When neutral antisite Zr on the Ir sublattice (4-fold site) in Ir3 Pt1 Si4 Zr2 (P-4m2, No. 115) (simulation box of 40 atoms) is calculated with vdW-DF2, the N(E) within ~0.4 eV of EF is 0.389 states/eV per atom. We ran HSE06 on a substitutional Ca impurity at the Mg site (site 4 of 4) in Ba3 Mg8 Sr1 (R3m, No. 160) (1 in every 32 substituted) and found that its N(E) within ~0.4 eV of EF is 0.767 states/eV per atom. When As2 S1 Sc6 Se3 (C2, No. 5) is calculated with AM05, the N(E) within ~0.4 eV of EF is 0.473 states/eV per atom. When Au9 Bi2 In3 Sb1 (R3, No. 146) is calculated with PBEsol, the N(E) within ~0.4 eV of EF is 0.348 states/eV per atom. We ran rev-vdW-DF2 on a neutral Ni vacancy (site 1 of 3) in Ru2CoNi3Al6 (P3m1) (36-atom cell) and found that its N(E) within ~0.4 eV of EF is 0.447 states/eV per atom. When Br6 Ir1 Li2 (R-3, No. 148) is calculated with LDA, the N(E) within ~0.4 eV of EF is 0.650 states/eV per atom. We ran LDA on C4 Mo2 Si1 Ti1 (P3m1, No. 156) and found that its N(E) within ~0.4 eV of EF is 0.308 states/eV per atom. We ran PBEsol on a substitutional Mn impurity at the Zr site in Co2 Si2 Zr1 (I4/mmm, No. 139) (1 in every 5 substituted) and found that its N(E) within ~0.4 eV of EF is 0.556 states/eV per atom, its spin polarization near EF is -1.48 %, its M_tot per cell is 3.903 μB and its max. atomic spin moment ms is 3.704 μB. We ran r2SCAN+SOC on YTaGe (P4/nmm) and found that its N(E) within ~0.4 eV of EF is 0.697 states/eV per atom. We ran r2SCAN+SOC on a substitutional Hf impurity at the Ti site in orthorhombic TiPd martensite (1 in every 16 substituted) and found that its N(E) within ~0.4 eV of EF is 1.045 states/eV per atom. We ran PBEsol on a substitutional Al impurity at the Si site in Nb2 Si2 Ti1 (P4/mbm, No. 127) (1 in every 12 substituted) and found that its N(E) within ~0.4 eV of EF is 0.355 states/eV per atom. We ran PBEsol on neutral antisite Cu on the Ir sublattice in Ag3 Co3 Cu1 Ir1 (P-4m2, No. 115) (simulation box of 32 atoms) and found that its N(E) within ~0.4 eV of EF is 1.034 states/eV per atom, its spin polarization near EF is -65.04 %, its M_tot per cell is 22.77 μB and its max. atomic spin moment ms is 1.805 μB. We ran r²SCAN on a neutral Sc-site vacancy (next to 3 Si and 3 Te) in Sc8 Se1 Si3 Te4 (R-3m, No. 166) (simulation box of 32 atoms) and found that its N(E) within ~0.4 eV of EF is 0.322 states/eV per atom. We ran vdW-DF-cx on a substitutional Rh impurity at the Cr site in C11b Cr₂Al (1 in every 18 substituted) and found that its N(E) within ~0.4 eV of EF is 0.716 states/eV per atom. When a neutral Al vacancy (14-fold site) in RuNi4Al5 (P4/m) (30-atom cell) is calculated with PBEsol, the N(E) within ~0.4 eV of EF is 0.482 states/eV per atom. When Y2CuAl3 (P63/mmc) is calculated with r2SCAN+D3(BJ)-ATM, the N(E) within ~0.4 eV of EF is 0.574 states/eV per atom. When Mo1 Ta1 (P4mm, No. 99) is calculated with TASK, the N(E) within ~0.4 eV of EF is 0.631 states/eV per atom. When a neutral Ru vacancy in La2RuPd (Fm-3m) (32-atom cell) is calculated with HSE06, the N(E) within ~0.4 eV of EF is 0.466 states/eV per atom. When Au2 Cu2 Pd1 Zn2 (C2/m, No. 12) is calculated with r2SCAN+SOC, the N(E) within ~0.4 eV of EF is 0.294 states/eV per atom. We ran HSE06 on a substitutional Pd impurity at the Rh site in Mg1 Rh1 Zr1 (Pnma, No. 62) (1 in every 8 substituted) and found that its N(E) within ~0.4 eV of EF is 0.485 states/eV per atom. We ran r²SCAN on Cu5 Pt1 Sc6 (Cmmm, No. 65) and found that its N(E) within ~0.4 eV of EF is 0.664 states/eV per atom. When Hf4 Se1 Ta4 Te3 (I4mm, No. 107) is calculated with r2SCAN-L, the N(E) within ~0.4 eV of EF is 0.589 states/eV per atom. When a neutral In-site vacancy (next to 4 N) in As1 In4 N2 P1 (P3m1, No. 156) (simulation box of 32 atoms) is calculated with LDA, the N(E) within ~0.4 eV of EF is 0.297 states/eV per atom. We ran GFN1-xTB (tight binding) on the neutral Ti self-interstitial in Mo3 Se8 Ti1 (P-6m2, No. 187) (simulation box of 36 atoms) (remark: doubtful: the cells may differ in a second way, such as a distortion that only some of them made, so their differences needn't come from the stated change) and found that its N(E) within ~0.4 eV of EF is 0.703 states/eV per atom.